First-principles data

r²SCAN predicts that Au$_7$Pt in Fm$\bar{3}$m, cubic has an electron-phonon coupling constant λ of 0.145 and an electrons' mean free path at 300 K of 36.15 nm.